Simulation summary

MACE-MPA-0 (machine-learned potential) run on ordered Hf₀.₅Zr₀.₂₅Ti₀.₂₅O₂ (P4̄2m) (remark: doubtful: the cell and its end members may not have kept one structure) finished: mixing enthalpy with respect to Pban HfZrO₄ and Pban HfTiO₄ = -11.14 meV/atom